First-principles data

Rh2ZnIn5 in P42/m by r2SCAN+SOC => density of states within about 0.4 eV of the Fermi level 0.312 states/eV per atom
Ga7N2P2As3 in P1, carbon-on-nitrogen substitution (site 2 of 2), sublattice concentration 1/4 by PBEsol (remark: doubtful) => substitution energy 1.75 eV
Sb2SeTe2, neutral tellurium on the antimony site (next to 2 Se and 4 Te) in a sheet, 20-site supercell, all Δμ = 0 relative to the elemental phases by rVV10 (remark: doubtful: it includes the strain energy of another functional's geometry) => formation energy 1.10 eV
AuInSb in P3m1, neutral Au vacancy, 27-atom cell by optB86b-vdW => density of states within about 0.4 eV of the Fermi level 0.507 states/eV per atom
Sc3BiTe2 in Immm, (001) surface, 18.6 Å film by r2SCAN => work function 3.12 eV
W7Cr6 in R-3m, (10-11) face, film 4.1 angstroms in thickness by HISS (remark: doubtful) => work function 4.44 eV
BaScAuSe3 in P21/m, (010) face, film 8.1 angstroms in thickness by HISS => calculated band gap 2.84 eV
Sc5ZrSb6 in C2/m, (010) face, film 6.1 angstroms in thickness by HSE06 => calculated band gap 0.00 eV
SrZnSn2 in P21/m, (010) face, film 13.5 angstroms in thickness by r2SCAN+D3(BJ)-ATM => calculated band gap 0.00 eV
PdSn4 in C2/m, gold-on-palladium substitution, sublattice concentration 1/6 by PBEsol => substitution energy 0.79 eV
La4Pt4MgIn in P4/m by HSE03 => density of states within about 0.4 eV of the Fermi level 0.575 states/eV per atom
SrMgAu2Ge2 in P-3m1 by TM => density of states within about 0.2 eV of the Fermi level 0.366 states/eV per atom